Computed values

Task: estimate the r2SCAN result for MgPd12In3 (P4/mmm).
Answer: mean Bader charge (Mg) 1.62 e, mean Bader charge (Pd) -0.35 e and mean Bader charge (In) 0.85 e

Q: What does r2SCAN give for Mg2Co3Si (P63/mmc)?
A: The mean Bader charge (Mg) is 1.60 e, the mean Bader charge (Co) is -0.81 e and the mean Bader charge (Si) is -0.75 e.